crystal, case, theory, nearest-neighbor Ge-As distance (charge state +1) [Å], off-centre displacement of the Ge atom at charge +1 [Å]
zincblende GaAs, Ge substituting for Ga, DD-RSH-CAM, 2.45, 0.01